Compound  Space group  Method  Remark  Mixing energy relative to Ga6NP3As2 and Al6NP3As2 in the Pm structure [meV/atom]
Al3As2Ga3NP3  Pm  DFT-HSE06  doubtful: it includes the strain energy of another functional's geometry  12.69